## gaseous MgCp(SMe), name: (cyclopentadienyl)(methanethiolato)magnesium
ωB97X-D3(BJ) results
Mg(center)–C(ligand) distance: 2.303 Å
Mg–S distance: 2.281 Å
Cp–Mg–S bond angle: 178 degrees